First-principles data

When the O atom (of those within 4 Å) whose 1s level changes most at an O vacancy (charge +2) in a-InGaO (In:Ga = 3:1) is calculated with LAK with a full core hole on r2SCAN geometries (remark: such values missed their lab check; a learned potential made the glass; some sites aren't minima in HSE06; some sites include a lasting rearrangement of the glass), the 1σ spread of the O K-edge absorption centroid over 35 sites is 0.30 eV, the O K-edge XAS centroid (528–548 eV, 1 eV broadening, calibrated to the measured ZnO peak), averaged over the 7 sites bonded to 2 In and 1 Ga is 538.48 eV, the O K-edge XAS centroid (528–548 eV, 1 eV broadening, calibrated to the measured ZnO peak), averaged over the 6 sites bonded to 2 In and 2 Ga is 538.46 eV, the O K-edge NEXAFS centroid position (528 to 548 eV, broadened by 1 eV, energy axis calibrated on the experimental ZnO peak, mean of the 6 absorbing sites with a first coordination shell of 3 In) is 538.27 eV, the O K-edge XAS centroid (528–548 eV, 1 eV broadening, calibrated to the measured ZnO peak), averaged over the 6 sites bonded to 3 In and 1 Ga is 538.23 eV and the O K-edge NEXAFS centroid position (528 to 548 eV, broadened by 1 eV, energy axis calibrated on the experimental ZnO peak, mean of the 8 absorbing sites with a first coordination shell of 4 In) is 538.04 eV.